{"formula": "W2Sn2S7Se", "sg": "Cm", "case": "neutral S vacancy (site 5 of 5), 36-atom cell", "xc": "HSE03", "electronic DOS in a window of about ±0.4 eV centered on the Fermi energy [states/eV per atom]": 0.204}